Computed values

formula, system, theory, remark, result
bare TiN(100), "reaction C12H28NSi* → CH3* + C11H25NSi* at a full inhibitor layer of (dimethylamino)dimethyl(octyl)silane (bound by SiMe2(nOct)(NMe2) → SiC12H28N* + ½ H2; 1.1 per nm²), 1.78 nm² cell", transition-state theory on rev-vdW-DF2//r²SCAN+rVV10, "r2SCAN+rVV10 missed its lab check on layers' densities and losses; a higher saddle may lie on the way; faster ways of decomposing weren't searched; the product can fall back, so it assumes a further step that takes 1 s; the products may lie far above their lowest places; the saddle may be that of another motion; with estimated vibrations", "log10 of the net rate per site in s⁻¹, ignoring competing reactions (150 °C) -22.5; log10 of the net rate per site in s⁻¹, ignoring competing reactions (250 °C) -18.3; log10 of the net rate per site in s⁻¹, ignoring competing reactions (350 °C) -15.4; log10 of the net rate per site in s⁻¹, ignoring competing reactions (450 °C) -13.4"
a-HfO2 with a surface OH coverage of 6.7 per nm², "tetraisopropoxohafnium adsorbed on a full inhibitor layer of aniline (bound by aniline + OH* → C6H6N* + H2O; 4.2 per nm²), less one molecule per cell,, surface cell area 1.19 nm²", transition-state theory on HSE06-D3(BJ)//r²SCAN+rVV10, not checked against measurements; crowded by its periodic images; one patch of a glass that a learned potential made; with estimated vibrations, Arrhenius activation energy of molecular desorption (250 °C) 1.04 eV; log10 of the rate constant of molecular desorption in s⁻¹ (150 °C) 7.5; log10 of the rate constant of molecular desorption in s⁻¹ (250 °C) 9.9; log10 of the rate constant of molecular desorption in s⁻¹ (350 °C) 11.5
"methylated amorphous SiO2 (a model of SiOCH), with 2.8 Si-CH3 and 1.4 OH per nm², carrying the product of O-H* + Ru(EtCp)(NC4H4) → O-Ru(EtCp)* + pyrrole", "H2 adsorbed, cell footprint 1.45 nm², gas pressure set to 10 Pa", transition-state theory on ωB97M-V//r²SCAN+rVV10, not checked against measurements; one patch of a glass that a learned potential made; the reference surface relaxed to a lower form; the slab may have a lower form, "log10 of the equilibrium fractional coverage by the intact molecule, ignoring reactions (250 °C) -5.3"
bare W(110), "(cyclopentadienyl)tris(dimethylamido)zirconium adsorbed on a full inhibitor layer of (dimethylamino)trimethylsilane (bound by SiMe3(NMe2) → SiC5H14N* + ½ H2; 2.0 per nm²), less one molecule per cell,, 1.48 nm² cell", transition-state theory on r²SCAN+rVV10, not checked against measurements; with estimated vibrations, Arrhenius activation energy of molecular desorption (250 °C) 2.24 eV; log10 of the prefactor of molecular desorption in s⁻¹ (250 °C) 24.1; log10 of the rate constant of molecular desorption in s⁻¹ (150 °C) -2.6; log10 of the rate constant of molecular desorption in s⁻¹ (250 °C) 2.5; log10 of the rate constant of molecular desorption in s⁻¹ (350 °C) 6.0
bare (111) face of copper, "bis(cyclopentadienyl)dimethylhafnium adsorbed on a full inhibitor layer of butanethiol (bound by BuSH → C4H9S* + ½ H2; 6.1 per nm²), surface cell area 1.48 nm²", r²SCAN+rVV10, -, shortest distance from the molecule's Hf to an inhibitor's H 3.50 Å; height of the precursor's Hf above the undisturbed layer's top heavy atom 4.3 Å; net Bader charge of the adsorbed molecule 0.00 e
"Ru(0001)-(2×2)-O (0.25 ML, hcp sites)", "HfCl4 adsorbed on a full inhibitor layer of (dimethylamino)trimethylsilane (bound by SiMe3(NMe2) → SiC3H9* + C2H6N*; 1.1 per nm²), surface cell area 1.76 nm²", transition-state theory on rev-vdW-DF2//r²SCAN+rVV10, "not checked against measurements; the inhibitors move aside, over an unknown barrier; with estimated vibrations", Arrhenius activation energy of molecular desorption (250 °C) 1.74 eV; log10 of the rate constant of molecular desorption in s⁻¹ (150 °C) -3.4; log10 of the rate constant of molecular desorption in s⁻¹ (250 °C) 0.5; log10 of the rate constant of molecular desorption in s⁻¹ (350 °C) 3.2